Simulation summary

crystal  space group  theory  result
Y4MgAg2Zn  R-3m  r²SCAN  bulk resistivity times mean free path along the axis where the product is largest 14.8 ×10⁻¹⁶ Ω m²
C2H7MnO8P  P21/c  r²SCAN+U+rVV10  average Bader volume per Mn atom 10.1 Å^3; average Bader volume per H atom 2.2 Å^3; average Bader volume per C atom 6.3 Å^3; average Bader volume per P atom 3.5 Å^3; average Bader volume per O atom 15.4 Å^3
KCaBeF5  C2/c  r²SCAN  r2SCAN E_g w/o SOC 7.75 eV
CaYCuS3  P21/m  r²SCAN shifted to the HSE06 gap  calculated absorption onset energy minus bandgap 0.85 eV; lowest photon energy with direct absorption coefficient α_dir ≥ 10 μm⁻¹ 3.52 eV; direct optical absorption coefficient α at λ = 589 nm 0.33 per μm; theoretical maximum power conversion efficiency of a 0.5 μm thick solar cell from direct absorption 10.1 %
Sr2ZnIn  P4/mmm  r²SCAN  nearest-neighbour Sr–Zn distance 3.38 Å; nearest-neighbour Sr–In distance 3.51 Å
MnCu4Au  F-43m  r²SCAN  plasma energy ħω_p 4.14 eV; rms electron group velocity at E_F 4.78 ×10⁵ m/s; λ × ρ_0 15.1 ×10⁻¹⁶ Ω m²
FeZrCl6  C2/c  r²SCAN+U+rVV10  mean local plus induced spin moment per Fe atom 4 μB
Tl2GaCrO6  C2/m  r²SCAN  magnetic moment 0.00 Bohr magnetons per atom
LaY2Ni4In2  C2/m  r²SCAN  3d-projected electron count per Ni site in the occupied bands 8.9; occupied Ni 3d band center relative to the Fermi level -1.81 eV; 5s-projected electron count per In site in the occupied bands 1.2; occupied In 5s band center relative to the Fermi level -6.34 eV; 5p-projected electron count per In site in the occupied bands 2.5; occupied In 5p band center relative to the Fermi level -2.54 eV
CaMgCo2F8  Cmmm  r²SCAN+U  nearest-neighbour Mg–F distance 1.99 Å; nearest-neighbour Co–F distance 2.01 Å; nearest-neighbour Ca–F distance 2.20 Å
Li4Sc3NpTe8  R-3m  r²SCAN+rVV10  μ_0M_s 0.11 T
BaCoPuSe3  Cmcm  r²SCAN+rVV10  μ_Co -1.92 μB; μ_Pu 4.82 μB